Calculated properties

PBEsol ΔSCF on r2SCAN+rVV10 geometries run on dried amorphous SiO2, with strained, exposed Si and 1.4 free OH per nm², N atom (bonded to H, C and Si, and to Si of the surface) of intact adsorbed SiH2(NHtBu)2, coverage 0.69 per nm² (remark: its lab check passed, but had no case like this; one small patch, and a learned potential made the glass; the surface is metastable, as it has a lower form) finished: N 1s BE (vs. E_vac of the adsorbate-free surface, one-point calibration to experiment) = 405.98 eV
G0W0@ωB97X-D3(BJ)//ωB97X-D3(BJ) run on gaseous Rh(dmae), name: (2-dimethylaminoethoxo)rhodium (remark: not checked against measurements; a ground state's spin is unsure; spin-contaminated) finished: binding energy of occupied level 13, counted from the highest, with levels of like energy grouped = 15.0 eV, binding energy of occupied level 14, counted from the highest, with levels of like energy grouped = 16.1 eV, binding energy of occupied level 15, counted from the highest, with levels of like energy grouped = 16.8 eV, binding energy of occupied level 16, counted from the highest, with levels of like energy grouped = 19.2 eV, binding energy of occupied level 17, counted from the highest, with levels of like energy grouped = 21.0 eV, binding energy of occupied level 18, counted from the highest, with levels of like energy grouped = 23.5 eV
rev-vdW-DF2 run on reaction Ir(hfac)(CO)₂* → Ir(hfac)(CO)* + CO* on Ir(111) precovered with 11.2 Al per nm², 1.61 nm² cell, hfac: hexafluoroacetylacetonate (remark: this method missed its lab check on clean surfaces' barriers; the surface itself rearranges; the search may have missed a lower arrangement of the layer) finished: Ea,app (from the gas-phase reactant) = -4.84 eV
HSE06 run on beta-Si₃N₄, boron replacing silicon paired with magnesium replacing silicon (B_{Si}–Mg_{Si}), global-minimum configuration found for each charge state (remark: the pair may not be bound; it may have changed its form; not checked against measurements) finished: change in defect formation energy at +2% biaxial strain in the (001) plane for charge state -3, with the Fermi level at the VBM = -242 meV